| formula | system | method | remark | RA_doped − RA_clean [fΩ m²] | resistance–area product (RA) [fΩ m²] | 1 − T̄ (T̄ = mean electron transmission probability) [%] | Landauer G/A [×10¹⁵ S/m²] |
|---|---|---|---|---|---|---|---|
| silver at the (001) twist boundary (Σ5) of fcc iridium | substituting for Ir, 1.35 solute atoms per nm² | LAK + Landauer transport | the same calculation in r2SCAN missed its lab check on pure metals' clean boundaries; may not be converged | 0.084 | 0.707 | 58.5 | 0.8271 |